| Compound | Symmetry | System | Method | Remark | Result |
|---|---|---|---|---|---|
| cobalt palladium silicide CoPd2Si6 | P-3m1 | - | PBEsol | - | resistivity at 300 K 20.7 μΩ cm |
| ZnPbP2 | I-42d | +3% biaxial strain in the (001) plane, other dimensions held | LDA | - | energy relative to the unstrained cell 18.79 meV/atom; mean in-plane stress, positive in tension 4.143 GPa |
| La2AsSe | R-3m | - | PET-OMAD-S (machine-learned potential) | without LO-TO splitting | highest zone-center phonon 164 cm-1 |
| Sr-Au-Zn compound SrAu5Zn | I-4m2 | - | mBEEF | - | formation energy -0.49 eV/atom |
| Ba3V2O8 | R-3m | -0.5% biaxial strain in the (0001) plane | r2SCAN | - | energy relative to the unstrained cell 0.322 meV/atom; mean in-plane stress, positive in tension -0.654 GPa |
| TiIrRuGe | I-4m2 | - | RPA@r2SCAN | - | formation energy -0.63 eV/atom |
| CsInW2O8 | P-3m1 | -3% biaxial strain in the (10-10) plane, other dimensions held | HSE06+BSE | - | binding energy of the lowest direct exciton 2.249 eV; energy of the lowest bright exciton 4.686 eV; refractive index at 589 nm with excitons 1.794 |
| Ag-Cu-Ni compound Ag8CuNi | Cmmm | - | r2SCAN | - | volume 16.0 Å³/atom |
| lithium scandium iridium phosphide LiScIrP | F-43m | - | r2SCAN | - | electron effective mass 0.14 m_e |
| Cu2HgSiSe2S2 | Fmm2 | - | r2SCAN | - | electron effective mass 0.14 m_e |
| AlGa3NP3 | Pmm2 | - | r2SCAN | without LO-TO splitting | highest zone-center phonon 509 cm-1 |
| K2I3Cl | P-1 | - | PBEsol | - | elastic Debye temperature 102.9 K |
| Ag-In-Au-Sn compound AgInAu2Sn2 | R3m | - | mBEEF | doubtful: it includes the strain energy of another functional's geometry | formation energy -0.27 eV/atom |
| BaAs2P | C2/m | - | PET-OMAD-S (machine-learned potential) | - | formation energy -0.64 eV/atom |
| Cs6OSe2 | P-3m1 | - | r2SCAN | - | electron effective mass 0.39 m_e |
| ordered Ga0.6Al0.4P0.4Sb0.6 | R3m | - | PBEsol | without LO-TO splitting | highest zone-center phonon 415 cm-1 |
| ordered In0.25Ga0.5Al0.25P | P3m1 | - | PBEsol | - | lowest optical phonon at the zone centre (negative if imaginary) 50.91 cm⁻¹ |
| cesium indium oxide CsInO2 | R-3m | - | PBEsol | - | formation energy -1.50 eV/atom |
| V-Pt-Zn compound V2Pt3Zn | P4/mmm | - | HSE06 | - | elastic constant C33 367.3 GPa; elastic constant C44 130.4 GPa; Poisson's ratio (Hill average) 0.278; longitudinal speed of sound in a polycrystal 5.204 km/s; transverse speed of sound in a polycrystal 2.885 km/s; elastic Debye temperature 397.4 K |
| AlLuSi2O7 | C2 | - | r2SCAN | - | volume 10.8 Å³/atom |
| zirconium molybdenum nitride ZrMoN | P4/nmm | - | SCAN | - | volume 13.4 Å³/atom |
| CdKSbBrCl5 | P1 | - | PBEsol | - | transverse speed of sound in a polycrystal 1.296 km/s; elastic Debye temperature 137.5 K |
| Pt3CuAl2 | P3m1 | +2.4% biaxial strain in the (0001) plane | EAM (force field) | doubtful: it relaxed to a cell whose proportions differ from the given one's by over 8% | lowest optical phonon at the zone centre (negative if imaginary) 36.89 cm⁻¹ |
| CaAgCl3 | P-31m | - | PBEsol | - | calculated smallest direct gap 3.272 eV |